Simulation summary

When the reaction O-SiPh(OMe)2* + H2O + H2O → O-SiPh(OH)(OMe)* + MeOH + H2O (co-reactant's ligand exchange; following O-H* + SiPh(OMe)3 → O-SiPh(OMe)2* + MeOH; the grafted Si is bonded to one O of the surface) on silanol-terminated SiO2(101) in the α-cristobalite structure, αOH = 4.9 OH/nm² (single silanols only) (lateral cell area of 1.63 nm²) is calculated with rev-vdW-DF2//r²SCAN+rVV10 (remark: r2SCAN+rVV10 missed its lab check on barriers; a higher saddle may lie on the way), the activation energy from the adsorbed state is 1.22 eV, the ΔE‡ measured from the infinitely separated reactants is -0.04 eV, the reverse activation energy from the adsorbed products is 0.92 eV and the overall reaction barrier, maximum energy rise from any state to a subsequent state, including product desorption is 1.32 eV. We ran HSE06-D3(BJ)//r²SCAN+rVV10 with a ωB97M-V cluster correction on the reaction BH3(g) + Cl* → BH2* + HCl(g) (exchange with a surface group; the two bonds swap partners) at a surface Si atom on Si(001)-2×1 with Cl termination (lateral cell size 2.36 nm²) (remark: not checked against measurements) and found that its activation energy from the adsorbed state is 2.08 eV, its energy of the activated complex with the isolated reactants taken as zero is 1.89 eV, its reverse activation energy relative to the adsorbed products is 1.48 eV and its effective barrier with desorption included (largest climb from any state to a later one along the reaction path) is 2.08 eV.